## MgHgGe₂As₄ in I-4, No. 82, -2.4% uniaxial strain along [001]
HSE06 hybrid DFT results
calculated E_gap: 0.61 eV

## In₄Al₂P₃Sb₃ in P3m1, No. 156
sX-LDA results
calculated E_gap: 0.00 eV

## CaGa₂SiP₄ in I-42m, No. 121
OFR2 results
calculated E_gap: 0.72 eV

## Ga₃N₂As in P3m1, No. 156, +2% biaxial strain in the (10-10) plane
HSE06 hybrid DFT results
calculated E_gap: 0.00 eV

## Zr₂ZnN in R-3m, No. 166
LDA (VWN) results
calculated E_gap: 0.00 eV

## Sc₂AsTe in C2/m, No. 12
HSE03 results
calculated E_gap: 0.00 eV

## W₂Mo₂Te₃S₃Se₂ in Pm, No. 6
HSE06 hybrid DFT results
calculated E_gap: 1.21 eV

## rhombohedral potassium niobate
PBE0@PBE results
calculated E_gap: 4.83 eV

## Hf3VC4 in Pm-3m
HSEsol results
calculated E_gap: 0.00 eV

## Sc₂ZnGeO₆ in R3, No. 146, +3.6% shear strain between [11-20] and [1-100]
HSE06 hybrid DFT results
calculated E_gap: 5.26 eV

## γ-silicon nitride in Fd-3m, No. 227
HSE06 hybrid DFT results
calculated E_gap: 4.77 eV
observed: band gap = 4.8 eV (c (cubic))

## CdHg₂Zn₂Se₅ in R3m, No. 160, +3.6% biaxial strain in the (0001) plane
HSE06 hybrid DFT results
calculated E_gap: 0.77 eV

## TaRuSb in F-43m, No. 216, +2.4% uniaxial strain along [001]
r2SCAN meta-GGA results
calculated E_gap: 0.78 eV

## SnGeO₄ in Pmmm, No. 47, +4.5% uniaxial strain along [100], other dimensions held
HSE06 hybrid DFT results
calculated E_gap: 2.08 eV

## K₂WO₂F₄ in C2/m, No. 12
HSE06 hybrid DFT results
calculated E_gap: 4.16 eV

## LaCo₂BGe in I4mm, No. 107
r2SCAN+rVV10 results
calculated E_gap: 0.00 eV

## alpha-beryllium sulfate, at 3 GPa
PBE0@PBE results
calculated E_gap: 10.05 eV

## CaZnVO₄ in Imma, No. 74
DFT-LDA results
calculated E_gap: 0.00 eV

## indium vanadate in Cmcm, No. 63
HSE06 hybrid DFT results
calculated E_gap: 4.66 eV

## Sc2InAlN4 in P2/m, +2.4% uniaxial strain along [100]
HSE06 hybrid DFT results
calculated E_gap: 2.55 eV

## VIr in Pm-3m
DFT (PBEsol) results
calculated E_gap: 0.00 eV

## VCu3 in Pm-3m
DFT-LDA results
calculated E_gap: 0.00 eV

## Be₂Cd₂S₃Te in R3m, No. 160
revTPSS results
calculated E_gap: 1.23 eV

## GeBi₄STe₆ in P-3m1, No. 164
HISS+SOC results
remark: doubtful: the gap is so narrow that the bands may be crossed or inverted
calculated E_gap: 0.06 eV

## MgNi₂Ga in P4/mmm, No. 123, on the lattice of MgPd2Ga
vdW-DF-cx results
calculated E_gap: 0.00 eV

## LiSr₂CuSb₂ in P-6m2, No. 187
HSE06 hybrid DFT results
calculated E_gap: 0.92 eV

## IrRh2 in Immm
HSE12s results
calculated E_gap: 0.00 eV

## Sc₂TiN₃ in Immm, No. 71
HSE12s results
calculated E_gap: 0.00 eV

## Na₃YP₂O₈ in C2/m, No. 12
HSE06 hybrid DFT results
calculated E_gap: 6.69 eV

## PdAl₂ in Fm-3m, No. 225, +4.5% shear strain between [110] and [001]
HSE06 hybrid DFT results
calculated E_gap: 0.00 eV

## NbPt in Pmma, +0.8% uniaxial strain along [001]
LDA (VWN) results
calculated E_gap: 0.00 eV
observed: unstrained NbPt (phase not stated): band gap = 0 eV (a metal, no gap)

## ZrTa₃SiGe₃Te₄ in Cm, No. 8
HSE06+D3(BJ) results
calculated E_gap: 0.00 eV